Calculated properties

Task: estimate the PBEsol + dilute-defect thermodynamics result for HfSi in Pnma (0.2 at.% excess Hf) (remark: the same calculation in r2SCAN missed its lab check on diffusion in compounds).
Answer: effective activation energy for diffusion via Hf vacancies along the b axis at 300 °C (formation + migration) 7.78 eV, effective activation energy for diffusion via Si vacancies along the b axis at 300 °C (formation + migration) 1.18 eV, Arrhenius activation energy of Db for the Hf antisite-vacancy pair at 300 °C, including defect formation and migration 1.90 eV, total effective activation energy along b for diffusion by vacancy pairs (divacancies) at 300 °C, formation plus migration 5.76 eV and effective Arrhenius activation energy at 300 °C for interstitial diffusion of Si along [010], defect formation included 8.27 eV

Task: estimate the RPBE + dilute-defect thermodynamics result for HfSi2 in Cmcm, no. 63 (Hf excess of 0.2 at.%) (remark: the same calculation in r2SCAN missed its lab check on diffusion in compounds; a lower path may exist).
Answer: effective activation energy for Hf vacancy-mediated diffusion along the a axis at 300 °C (formation + migration) 7.03 eV, Ea = E_f + Em for diffusion along [100] mediated by Si antisite-vacancy pairs at 300 °C, effective value 8.04 eV, effective activation energy for divacancy-mediated diffusion along the a axis at 300 °C (formation + migration) 4.19 eV and effective activation energy for Hf interstitial-mediated diffusion along the a axis at 300 °C (formation + migration) 5.88 eV